First-principles data

We ran PBEsol ΔSCF on r2SCAN+rVV10 geometries on an N atom (in N2, which has no bond to the surface; bonded to N; one of 2 alike) of reacted N2O (split into N2 (with no bond to the surface) and O (on Si)) on Si(100)-p(2×2) (clean, buckled dimers) (coverage 0.85 per nm²) (remark: other products may be lower; less sure, as electrons probably drifted into a level that the hole pulls down; a charge-transfer final state, so the main line may lie higher) and found that its N 1s XPS binding energy referred to the vacuum level of the surface before adsorption and calibrated to a single measured peak is 405.75 eV. When the gas-phase dissociative electron attachment e⁻ + RhClBr2 → RhBr2 + Cl⁻ is calculated with ωB97M-V//ωB97X-D3(BJ) (remark: not checked against measurements; a ground state's spin is unsure), the thermodynamic energy threshold E_thr at 0 K is -1.49 eV. We ran PBEsol + Boltzmann transport with a constant relaxation time on tetragonal Pt₅AgP (space group P4/mmm) (r2SCAN structure) (remark: the same calculation in r2SCAN missed its lab check on Hall coefficients for a constant mean free path; the lattice has imaginary phonons at 295 K in one or more functionals; the mean Hall coefficient's sign depends on the scattering that is assumed) and found that its ordinary RH (B ∥ a, B → 0, 295 K) is 0.281 ×10⁻¹⁰ m³/C, its ordinary Hall coefficient R0 in the low-field limit (T = 295 K, H ∥ c, negative for electrons) is -1.03 ×10⁻¹⁰ m³/C and its low-field ordinary Hall constant at 295 K, averaged over field directions (positive if hole-like) is -0.156 ×10⁻¹⁰ m³/C. We ran transition-state theory on r2SCAN+rVV10 on (cyclopentadienyl)trimethoxohafnium adsorbed on a full inhibitor layer of acetic acid (bound by AcOH → C2H3O2* + ½ H2; 7.6 per nm²), less one molecule per cell, on bare (0001) face of ruthenium (1.57 nm² cell) (remark: not checked against measurements; with estimated vibrations) and found that its Arrhenius desorption activation energy of the intact molecule at 250 °C is 0.77 eV, its lg(A/s⁻¹) for desorption of the undissociated molecule, T = 250 °C is 18.3, its log10 k_des (k_des in s⁻¹) for desorption of the intact molecule at 150 °C is 9.2, its log10 k_des (k_des in s⁻¹) for desorption of the intact molecule at 250 °C is 11.0 and its log10 k_des (k_des in s⁻¹) for desorption of the intact molecule at 350 °C is 12.1. We ran r2SCAN on an In atom (bonded to 5 O at 2.05 to 2.19 Å) in amorphous In-Ga-Zn-O (In:Ga:Zn = 4:1:1) (defect-free, quenched sample 3) (remark: such values missed their lab check, which had only other elements; a learned potential made the glass) and found that its indium-115 quadrupolar coupling C_Q is -184 MHz and its quadrupolar asymmetry parameter ηQ is 0.79. We ran r2SCAN on an H atom (of a hydroxyl; nearest O at 0.982 and 1.80 Å; its O has Ga at 1.96 Å (which has 4 O), In at 2.20 Å (6 O), In at 2.49 Å (6 O)) at interstitial H (charge +1; as a hydroxyl; nearest metals Zn at 2.4 Å, Ga at 2.5 Å, Ga at 2.6 Å, In at 2.8 Å and In at 3.0 Å) in low-density amorphous structure of InGaZnO₄ at 4.75 grams per cubic centimetre (remark: such values missed their lab check, which had only other elements; a learned potential made the glass; includes a lasting rearrangement of the glass) and found that its ²H quadrupole coupling C_Q (eQV_zz/h) is 0.236 MHz and its quadrupolar asymmetry parameter ηQ is 0.06. We ran RPBE//r2SCAN+rVV10 on the reaction Al(CO)2* + 3 F* → Al vacancy + AlF3(CO)2(g) at a top Al atom (originally bonded to 4 F and 2 O) on a-AlOF (in a rebuilt form of the surface, 1.39 nm² cell) (remark: not checked against measurements; a state may be metastable; one site of one small amorphous model) and found that its energy required for desorption of the etch product is -0.21 eV. We ran PBEsol on r2SCAN+rVV10 geometries on a freestanding ZrO₂ membrane with (001) faces and 8 cation layers, derived from the polar oIII polymorph (Pca2_1) (polar axis c, in-plane lattice relaxed, with areas as cut, bare, faces named by its polarization as cut) (remark: not checked against measurements; the film left that phase as it relaxed, and what it became depends on the search) and found that its surface excess energy per unit area relative to the parent crystal, averaged over both sides is 1.160 J/m², its total energy relative to the bulk m-phase (P21/c) is 293.9 meV per cation and its vacuum-level shift on going from the negatively to the positively polarised face is 0.00 eV. When the etch step *HfCl + HCl(g) → *HfCl-Cl + H (on 1 O) (HCl splitting its H-Cl bond; once the site has reacted with 1 HCl) on bare monoclinic HfO2(001) (1.06 nm² cell) is calculated with HSE06-D3(BJ)//r2SCAN+rVV10 (remark: not checked against measurements; the surface is metastable, as it has a lower form), the barrier height measured from the adsorbed state is 0.09 eV, the apparent activation barrier relative to the separated reactants is -0.21 eV, the barrier height for the reverse reaction is 0.91 eV and the overall activation barrier (maximum energy increase from any state to a subsequent one) is 0.09 eV. We ran HISS on O vacancy near the amorphous HfO₂/amorphous InGa₃Zn₂O₈ interface (2.6 Å into the amorphous InGa3Zn2O8 from interface 2, at a site bonded to 1 Ga + 1 In + 1 Zn) (remark: one site in one model; one charge is only metastable; the glass itself may hold the carrier; not converged with the cell's size; a lower structure may be missing; the same calculation in HSE06 missed its lab check) and found that its Et − Ev (+2/+1), a-InGa₃Zn₂O₈ is 4.41 eV. We ran r2SCAN+rVV10 on HfO₂:Al,Ce (P21/c monoclinic), Al on 6.25% and Ce on 3.12% of cation sites, compensating vacancies on 1.56% of O sites (stress-free, one quasi-random Hf29Al2CeO63 cell) (remark: not checked against measurements) and found that its ε∞ (mean) is 4.58. When the gas-phase dissociative ionization e⁻ + InH2(NHMe) → InH2 + NHMe⁺ (rearranged) + 2 e⁻ is calculated with ωB97M-V//ωB97X-D3(BJ) (remark: not checked against measurements), the thermodynamic energy threshold E_thr at 0 K is 8.90 eV. When ruthenocene (RuCp2) on the adsorbate-free Co(0001) surface (coverage 1.19 per nm², reacted: split into RuC10H9 (on Co) and H (on Co), 1 C-H bond opened) is calculated with vdW-DF2 (remark: the same calculation in r2SCAN+rVV10 missed its lab check; other products may be lower), the reactive adsorption energy from the gas (negative if exothermic) is -0.20 eV. When the InSe monolayer supported on a polar α-In₂Se₃-like Al₂Te₃ monolayer (1×1 on 1×1 cells, the polar layer strained to fit, the polar layer's dipole away from InSe, which lies on its sixfold side) is calculated with r2SCAN+rVV10 (remark: not checked against measurements), the VB maximum at 0.26 of the Γ-to-M segment (upper vacuum level set to zero) is -5.716 eV, the fraction of the VBM state localized on layer 1 from the bottom is 100 %, the fraction of the VBM state localized on layer 2 from the bottom is 0.00 %, the vacuum-aligned CBM at M (top-side vacuum reference) is -4.669 eV, the contribution of layer 1 from the bottom to the conduction band minimum is 96 % and the contribution of layer 2 from the bottom to the conduction band minimum is 4 %. When the reaction N-[C3H7Cl2Si]* + HfCp(NMe2)3 → N-Hf(C5H5)(NMe2)2* + [C3H7Cl2Si]NMe2 (HfCp(NMe2)3 = (cyclopentadienyl)tris(dimethylamido)hafnium) at a full inhibitor layer of trichloro(propyl)silane (bound by Si(nPr)Cl3 + H* → SiC3H7Cl2* + HCl; 2.6 per nm²), less one molecule per cell, on amorphous Si3N4 with 4.3 NH2 and 4.3 NH per nm² (1.16 nm² cell, gas at 10 Pa) is calculated with transition-state theory on HSE06-D3(BJ)//r2SCAN+rVV10 (remark: not checked against measurements; from a constrained structure, not a true saddle; its edge-sharing tetrahedra may be unusually reactive; one patch of a glass that a learned potential made; the slab has a lower form; with estimated vibrations), the base-10 logarithm of the unimolecular rate constant from the adsorbed state in s⁻¹ at 250 °C is -29.6. We ran r2SCAN on r2SCAN+rVV10 geometries on intact adsorbed Ti(OMe)4 on amorphous SiO₂ surface with OH at an areal density of 4.1 nm⁻² (coverage 0.69 per nm²) (remark: one small patch, and a learned potential made the glass; the surface is metastable, as it has a lower form) and found that its ΔE_vac relative to the adsorbate-free surface is -0.77 eV.